First-principles data

| formula | symmetry | case | method | result |
|---|---|---|---|---|
| gallium telluride Ga2Te3 | I4_1md, #109 | -1.5% biaxial strain in the (001) plane | HSE06 hybrid DFT | calculated smallest valence-to-conduction band gap at the same k-point 1.750 eV |
| barium lanthanum oxide BaLaO | P4/nmm, #129 | - | r2SCAN+D3(BJ)-ATM | ΔEf -1.99 eV per atom |